Computed values

| Formula | System | Theory | Remark | ω_harm [cm^-1] |
|---|---|---|---|---|
| SiO2(101) (α-cristobalite, 4.9 single silanols/nm²) | band of the bend of OH bonded to Hf and Si (one mode per cell) at the reacting site after the step O-HfI3* + H → O-HfI2* + HI (earlier: HfI4 binds at O-H and loses I as HI), simulation cell of 1.6 nm² | rev-vdW-DF2 | such values missed their lab check in r2SCAN+rVV10; the product may have lower forms | 1100 |